Simulation summary

[r2SCAN+rVV10] Y₂Si₂O₇ in the amorphous state, one H2 molecule, at one cell's bottleneck, in a ring of 3 Y, 3 Si and 6 O atoms, centred 1.97 Å from the nearest atom of the undisturbed glass, closest contact H to O 1.90 Å (remark: a learned potential made the glass): diffusion jump length λ = 2.7 Å, max. net displacement of a matrix atom in the diffusion jump = 0.2 Å, activation energy for that single hop out of the shallower well (coarser computational settings) = 0.02 eV, saddle-point energy of that single hop relative to its lower-energy endpoint (lower-precision settings) = 0.89 eV
[r2SCAN+rVV10] GeSe₂ in the amorphous state, one NH3 molecule, at one cell's bottleneck, centred 2.26 Å from the nearest atom of the undisturbed glass, closest contact H to Se 2.66 Å (remark: a learned potential made the glass; one of the path's saddles is unconfirmed, so the barrier may be too low; a lower path may be missing): diffusion jump length λ = 3.4 Å, max. net displacement of a matrix atom in the diffusion jump = 0.9 Å, activation energy for that single hop out of the shallower well (coarser computational settings) = 0.20 eV, saddle-point energy of that single hop relative to its lower-energy endpoint (lower-precision settings) = 0.64 eV
[r2SCAN+rVV10] Hf₂Si₂O₅N₂ in the amorphous state, one N2 molecule, at one cell's bottleneck, in a ring of 2 Hf, 4 Si, 2 N and 4 O atoms, centred 1.79 Å from the nearest atom of the undisturbed glass, closest contact N to O 2.28 Å (remark: a learned potential made the glass; for the intact gas, which may also react with the glass): diffusion jump length λ = 8.1 Å, max. net displacement of a matrix atom in the diffusion jump = 0.3 Å, activation energy for that single hop out of the shallower well (coarser computational settings) = 2.48 eV, saddle-point energy of that single hop relative to its lower-energy endpoint (lower-precision settings) = 2.63 eV
[r2SCAN+rVV10] As₂Se₃ in the amorphous state, one H2 molecule, at one cell's bottleneck, centred 2.39 Å from the nearest atom of the undisturbed glass, closest contact H to Se 2.46 Å (remark: a learned potential made the glass; a lower path may be missing; the top is approximate, as no saddle converged): diffusion jump length λ = 4.1 Å, max. net displacement of a matrix atom in the diffusion jump = 0.3 Å, activation energy for that single hop out of the shallower well (coarser computational settings) = 0.10 eV, saddle-point energy of that single hop relative to its lower-energy endpoint (lower-precision settings) = 0.54 eV
[r2SCAN+rVV10] ZrSiO₄ in the amorphous state, one H2 molecule, at one cell's bottleneck, in a ring of 5 Zr, 2 Si and 7 O atoms, centred 1.37 Å from the nearest atom of the undisturbed glass, closest contact H to O 1.92 Å (remark: a learned potential made the glass; bonds of the glass change): diffusion jump length λ = 4.3 Å, max. net displacement of a matrix atom in the diffusion jump = 1.1 Å, activation energy for that single hop out of the shallower well (coarser computational settings) = 0.29 eV, saddle-point energy of that single hop relative to its lower-energy endpoint (lower-precision settings) = 1.08 eV
[r2SCAN+rVV10] La₂Si₂O₇ in the amorphous state, one Ne atom, at one cell's bottleneck, centred 1.87 Å from the nearest atom of the undisturbed glass, closest contact Ne to O 2.37 Å (remark: a learned potential made the glass; bonds of the glass change; the gas only turns or shifts at the saddle; the top is approximate, as no saddle converged): diffusion jump length λ = 0.4 Å, max. net displacement of a matrix atom in the diffusion jump = 0.5 Å, activation energy for that single hop out of the shallower well (coarser computational settings) = 0.00 eV, saddle-point energy of that single hop relative to its lower-energy endpoint (lower-precision settings) = 0.10 eV